Simulation summary

crystal	space group	functional	result
Ga2RhRuLa	I-4m2, #119	DFT (r2SCAN)	real part of the relative permittivity at 633 nm -3.6; optical dielectric constant (imaginary part, 633 nm) 24
Sn8InBa2	P-1, #2	DFT (r2SCAN)	average partial charge on barium by Bader partitioning 1.21 e; average partial charge on indium by Bader partitioning 0.04 e; average partial charge on tin by Bader partitioning -0.31 e
BeFr3H5	I4/mcm, #140	DFT (r2SCAN)	EFG Vzz (Be) -0.036 ×10²¹ V/m²; η of the EFG at Be 0.00; magnitude of the Be quadrupole coupling constant 0.046 MHz; highest NQR transition frequency for Be 0.023 MHz
CuSrSbSe3	P21/m, #11	r²SCAN+rVV10	occupied Se 4p band centre relative to the VBM -3.19 eV